r²SCAN ΔSCF on r²SCAN+rVV10 geometries gives a Cl atom (bonded to S; accepting an H bond from O; one of 2 alike) of intact adsorbed SOCl2 on amorphous HfO₂ surface at a coverage of 6.7 OH per nm² (coverage = 0.84/nm2) (remark: not checked against measurements; one small patch, and a learned potential made the glass; at best metastable, as a reacted form is lower) a Cl 2p3/2 binding-energy shift excluding final-state relaxation, relative to Cl bound to S in gaseous SOCl₂ of -0.31 eV.